Computed values

Compound	Symmetry	Case	Functional	Remark	Static dielectric constant κ	expt.
In₄SeS₃	No. 6	-	DFT (PBEsol)	-	20.3	-
Ge₂SiN₄	No. 9	-	r2SCAN meta-GGA	-	10.2	-
SrTaSbO6	F-43m	-	DFT (PBEsol)	-	24.4	-
wurtzite ZnSe	No. 186	(0001) in-plane biaxial strain of -1.5%	DFT (PBEsol)	doubtful	9.8	unstrained ZnSe (F-43m): static permittivity = 9.2 (300 K)